First-principles data

| Compound | Space group | Case | Method | Remark | Result |
|---|---|---|---|---|---|
| (010) slab in vacuum with 10 cation layers cleaved from bulk θ-Al2O3 (space group C2/m) | - | Miller indices referred to a 11.8 × 2.9 × 5.6 Å cell, 3 HF adsorbed per 64 Å² surface cell on each side | one-shot HSE06 on r2SCAN+rVV10 orbitals and geometries | not checked against measurements | surface energy (mean of both faces, relative to the crystal and free HF at 0 K) 0.1 J/m2; energy relative to the bulk α (corundum, R-3c) phase and free HF at 0 K 75.0 meV per cation; energy of the crystal that it was cut from relative to the bulk α (corundum, R-3c) phase 45.1 meV per cation; energy change from the bare film (per HF taken up, negative if favorable) -2.093 eV |
| a free-standing (100) film of 6 cation layers cut from antipolar orthorhombic (Pbca) Hf0.5Zr0.5O2 | - | indexed on a 10.0 × 5.2 × 5.1 Å cell, Hf and Zr in alternate planes, at -1.5% biaxial strain, bare | r2SCAN on r2SCAN+rVV10 geometries | not checked against measurements; it may have no barrier to the lower form; only metastable | surface energy (mean of both faces, relative to the equally strained crystal) 2.0 J/m2; energy relative to the bulk monoclinic (P21/c) phase without strain 611.6 meV per cation; magnitude of the difference between its faces' vacuum levels 0.40 eV |
| (110) slab in vacuum with 4 cation layers cleaved from bulk α-PbO2-type GeO2 (space group Pbcn) | - | Miller indices referred to a 4.3 × 5.3 × 4.8 Å cell, 2 H2O adsorbed per 33 Å² surface cell on each side | r2SCAN on r2SCAN+rVV10 geometries | the same calculation in r2SCAN+rVV10 missed its lab check | surface energy (mean of both faces, relative to the crystal and free H2O at 0 K) -0.4 J/m2; energy change from the bare film (per H2O taken up, negative if favorable) -1.905 eV |
| nonpolar o-phase (Pbcn) ZrO2 (100) film with 6 layers of metal ions and vacuum on both sides | - | both surfaces with 1 × (2 F in place of one O) per 29 Å² cell each, indexed to a 5.0 Å × 5.6 Å × 5.2 Å cell | one-shot HSE06 on r2SCAN+rVV10 orbitals and geometries | not checked against measurements; the Pbcn crystal isn't quite a minimum | surface energy (mean of both faces, relative to the crystal and free HF and H2O at 0 K) 0.4 J/m2; energy relative to the bulk monoclinic (P21/c) phase and free HF and H2O at 0 K 238.1 meV per cation |
| rhodium (Rh) | Fm-3m | (5 5 -1) face, unreconstructed (110) vicinal | RPBE on rescaled PBEsol geometries | not checked against measurements | surface energy 2.1 J/m2 |
| a free-standing (001) film of 10 cation layers cut from rutile (P42/mnm) TiO2 | - | 2×2 cell, with 8 HF taken up on each face per 84 Å² cell | one-shot HSE06 on r2SCAN+rVV10 orbitals and geometries | not checked against measurements | surface energy (mean of both faces, relative to the crystal and free HF at 0 K) -0.9 J/m2; energy change from the bare film (per HF taken up, negative if favorable) -1.480 eV |
| nickel (Ni) | Fm-3m | (5 -1 1) face, unreconstructed (100) vicinal | DFT-PBEsol | not checked against measurements | surface energy 2.7 J/m2 |
| free-standing (100) AlN slab (bct, P42/mnm) comprising 6 cation layers | - | indices based on a 5.3 × 5.3 × 3.1 Å unit cell, 2×1 supercell, coverage of 2 H2O per 33 Å² on each side | LDA on r2SCAN+rVV10 geometries | the same calculation in r2SCAN+rVV10 missed its lab check | surface energy (mean of both faces, relative to the crystal and free H2O at 0 K) -1.0 J/m2; energy change from the bare film (per H2O taken up, negative if favorable) -2.868 eV |